Calculated properties

| formula | case | method | remark | result |
|---|---|---|---|---|
| amorphous Al2O3 with 7.2 OH per nm², carrying the product of O-H* + Ru(PhEt)(Et-chd) → O-Ru(PhEt)(Et-chd·H)* | reaction Ru(PhEt)(Et-chd·H)* + H2 → Ru(Et-chd·H)(H2)* + PhEt (with further changes of bonds), 1.11 nm² cell, gas at 10 Pa | transition-state theory on ωB97M-V//r2SCAN+rVV10 | not checked against measurements; a higher saddle may lie on the way; a lower path may exist; one patch of a glass that a learned potential made; the slab has a lower form | Ea(from adsorbed state, 250 °C) in the Arrhenius rate law 0.46 eV; log10[k(250 °C)/s⁻¹] for the adsorbed precursor state reacting 7.2; log10 γ (γ = reaction probability per collision) at 250 °C -5.3 |
| clean (100)-oriented TiN surface | reaction [C2H3O2]* + Hf(NMe2)4 → NMe2* + [C2H3O2]Hf(NMe2)3* (Hf(NMe2)4 = tetrakis(dimethylamido)hafnium) at a full inhibitor layer of acetic acid (bound by AcOH → C2H3O2* + ½ H2; 5.6 per nm²), less one molecule per cell,, A = 1.78 nm², P = 10 Pa | transition-state theory on optB88-vdW//r2SCAN+rVV10 | not checked against measurements; its electronic state is in doubt; with estimated vibrations | Ea(from adsorbed state, 250 °C) in the Arrhenius rate law 1.00 eV; log10[k(250 °C)/s⁻¹] for the adsorbed precursor state reacting -1.8; log10 of the site-normalised forward rate (s⁻¹) at 250 °C, reverse step neglected -4.4 |
| α-cristobalite SiO2(101) with 4.9 OCH3 per nm² | reaction OMe* + SiMe3(NMe2) → NMe2* + SiMe3(OMe) (SiMe3(NMe2) = (dimethylamino)trimethylsilane), 1.63 nm² cell, gas at 10 Pa | transition-state theory on rev-vdW-DF2//r2SCAN+rVV10 | this method missed its lab check on sticking probabilities; a lower, reacted state exists | Ea(from adsorbed state, 250 °C) in the Arrhenius rate law 1.88 eV; log10[k(250 °C)/s⁻¹] for the adsorbed precursor state reacting -9.4; log10 of the rate constant of the reverse reaction in s⁻¹ at 250 °C -9.4; log10 γ (γ = reaction probability per collision) at 250 °C -24.4 |
| non-crystalline Si3N4 with 4.3 surface NH2 and 4.3 surface NH per square nanometer | reaction N-H* + MoO2(acac)2 → N-MoO2(acac)* + Hacac (MoO2(acac)2 = bis(acetylacetonato)dioxomolybdenum) at a full inhibitor layer of acetylacetone (enol) (bound by Hacac + NH2* → C5H7O2* + NH3; 3.4 per nm²), less one molecule per cell,, A = 1.16 nm², P = 10 Pa | transition-state theory on r2SCAN+rVV10 | not checked against measurements; crowded by its periodic images; its edge-sharing tetrahedra may be unusually reactive; one patch of a glass that a learned potential made; the slab has a lower form; with estimated vibrations | Ea(from adsorbed state, 250 °C) in the Arrhenius rate law 2.09 eV; log₁₀ of the Arrhenius prefactor for the surface reaction starting from the adsorbed state, in s⁻¹, at 250 °C 11.7; log10[k(250 °C)/s⁻¹] for the adsorbed precursor state reacting -8.5 |
| amorphous HfO2 with 6.7 OH per nm² | reaction [C5H7O2]* + Hf(MeCp)2Me(OMe) → Me* + [C5H7O2]Hf(MeCp)2(OMe)* (Hf(MeCp)2Me(OMe) = methoxo(methyl)bis(methylcyclopentadienyl)hafnium) at a full inhibitor layer of acetylacetone (enol) (bound by Hacac + OH* → C5H7O2* + H2O; 3.3 per nm²), 1.19 nm² cell, gas at 10 Pa | transition-state theory on optB88-vdW//r2SCAN+rVV10 | not checked against measurements; an unconfirmed saddle; one patch of a glass that a learned potential made; with estimated vibrations | Ea(from adsorbed state, 250 °C) in the Arrhenius rate law 2.10 eV; log10[k(250 °C)/s⁻¹] for the adsorbed precursor state reacting -9.4; log10 of the site-normalised forward rate (s⁻¹) at 250 °C, reverse step neglected -15.5 |
| pristine W(110) | reaction Hf(OiPr)4 → C12H27HfO4* + H* (by C-H scission; Hf(OiPr)4 = tetraisopropoxohafnium) at a full inhibitor layer of acetic acid (bound by AcOH → C2H3O2* + ½ H2; 7.4 per nm²), less one molecule per cell,, A = 1.48 nm², P = 10 Pa | transition-state theory on r2SCAN+rVV10 | not checked against measurements; with estimated vibrations | Ea(from adsorbed state, 250 °C) in the Arrhenius rate law 2.15 eV; log₁₀ of the Arrhenius prefactor for the surface reaction starting from the adsorbed state, in s⁻¹, at 250 °C 9.6; log10[k(250 °C)/s⁻¹] for the adsorbed precursor state reacting -11.0; log10 of the rate constant of the reverse reaction in s⁻¹ at 250 °C 10.5; log10 γ (γ = reaction probability per collision) at 250 °C -24.7 |
| pristine Ru(0001) | reaction Ru(dmpd)2 → C14H21Ru* + H* (by C-H scission; Ru(dmpd)2 = bis(2,4-dimethylpentadienyl)ruthenium) at a full inhibitor layer of butanethiol (bound by BuSH → C4H9S* + ½ H2; 5.7 per nm²), less one molecule per cell,, A = 1.57 nm², P = 10 Pa | transition-state theory on optB88-vdW//r2SCAN+rVV10 | not checked against measurements; an unconfirmed saddle; with estimated vibrations | Ea(from adsorbed state, 250 °C) in the Arrhenius rate law 2.70 eV; log10[k(250 °C)/s⁻¹] for the adsorbed precursor state reacting -13.7; log10 γ (γ = reaction probability per collision) at 250 °C -25.3 |
| amorphous TiO2 film surface with an areal OH density of 4.1/nm² | reaction O-H* + Mo(PhEt)2 → O-Mo(PhEt)(PhEt·H)* (Mo(PhEt)2 = bis(ethylbenzene)molybdenum), A = 1.46 nm², P = 10 Pa | transition-state theory on r2SCAN+rVV10 | this method missed its lab check on sticking probabilities; a lower path may exist; a spin crossing wasn't calculated; a structure isn't fully relaxed; an electron probably moves on adsorption; its electronic state is in doubt; one patch of a glass that a learned potential made; the adsorbed molecule is an ion; the path was followed in a higher electronic state | Ea(from adsorbed state, 250 °C) in the Arrhenius rate law 1.41 eV; log₁₀ of the Arrhenius prefactor for the surface reaction starting from the adsorbed state, in s⁻¹, at 250 °C 12.4; log10[k(250 °C)/s⁻¹] for the adsorbed precursor state reacting -1.2; log10 of the site-normalised forward rate (s⁻¹) at 250 °C, reverse step neglected -1.3 |
| bare Mo(110) | reaction triazole → C2H3N3* (with its ring open; triazole = 1,2,4-triazole), 1.12 nm² cell, gas at 10 Pa | transition-state theory on r2SCAN+rVV10 | this method missed its lab check on sticking probabilities | Ea(from adsorbed state, 250 °C) in the Arrhenius rate law 0.32 eV; log₁₀ of the Arrhenius prefactor for the surface reaction starting from the adsorbed state, in s⁻¹, at 250 °C 13.3; log10[k(250 °C)/s⁻¹] for the adsorbed precursor state reacting 10.2; log10 of the rate constant of the reverse reaction in s⁻¹ at 250 °C -10.3; log10 γ (γ = reaction probability per collision) at 250 °C 0.0 |
| bare Cu(111) | reaction Ru(EtCp)2 → C14H17Ru* + H* (by C-H scission; Ru(EtCp)2 = bis(ethylcyclopentadienyl)ruthenium) at a full inhibitor layer of pyrrole (bound by pyrrole → C4H4N* + ½ H2; 4.0 per nm²), less one molecule per cell,, 1.48 nm² cell, gas at 10 Pa | transition-state theory on optB88-vdW//r2SCAN+rVV10 | not checked against measurements; with estimated vibrations | Ea(from adsorbed state, 250 °C) in the Arrhenius rate law 1.67 eV; log10[k(250 °C)/s⁻¹] for the adsorbed precursor state reacting -2.3; log10 of the rate constant of the reverse reaction in s⁻¹ at 250 °C 10.1; log10 γ (γ = reaction probability per collision) at 250 °C -9.6 |
| a-WO3 surface (4.1 OH nm⁻²) representing the native oxide of tungsten | reaction O-H* + Hf(NMe2)4 → O-Hf(NMe2)3* + HNMe2 (Hf(NMe2)4 = tetrakis(dimethylamido)hafnium) at a full inhibitor layer of acetic acid (bound by AcOH + OH* → C2H3O2* + H2O; 3.4 per nm²), less one molecule per cell,, A = 1.46 nm², P = 10 Pa | transition-state theory on r2SCAN+rVV10 | not checked against measurements; from a constrained structure, not a true saddle; may be too low, as electrons probably enter the slab's coarsely sampled conduction band; one patch of a glass that a learned potential made; the constraint may raise the top; with estimated vibrations | Ea(from adsorbed state, 250 °C) in the Arrhenius rate law 0.64 eV; log₁₀ of the Arrhenius prefactor for the surface reaction starting from the adsorbed state, in s⁻¹, at 250 °C 13.2; log10[k(250 °C)/s⁻¹] for the adsorbed precursor state reacting 7.0; log10 of the rate constant of the reverse reaction in s⁻¹ at 250 °C 3.8; log10 γ (γ = reaction probability per collision) at 250 °C -0.9 |
| m-ZrO2(-111) hydroxylated with 4.5 bridging OH nm⁻² | reaction Ru(tmm)(CO)3 → Ru(tmm)(CO)2* + CO (Ru(tmm)(CO)3 = tricarbonyl(trimethylenemethane)ruthenium) at a full inhibitor layer of (dimethylamino)trimethylsilane (bound by SiMe3(NMe2) + H* → SiC3H9* + C2H7N; 3.0 per nm²), A = 1.33 nm², P = 10 Pa | transition-state theory on ωB97M-V//r2SCAN+rVV10 | not checked against measurements; from a constrained structure, not a true saddle; with estimated vibrations | Ea(from adsorbed state, 250 °C) in the Arrhenius rate law 3.67 eV; log10[k(250 °C)/s⁻¹] for the adsorbed precursor state reacting -22.4; log10 γ (γ = reaction probability per collision) at 250 °C -36.2 |